Simulation summary

PBE run on rhombohedral Cr₂O₃ [#167] finished: magnetic moment = 0.00 Bohr magnetons per atom
PBE+D3(BJ) run on hexagonal S₄SnW [#187], +1.2% (0001) biaxial strain finished: atomic volume = 19.9 Å³/atom
PBEsol run on infinite-layer CaCuO₂ finished: atomic volume = 11.5 Å³/atom
PBEsol run on GeTi3C3Sn [Pm] finished: atomic volume = 15.2 Å³/atom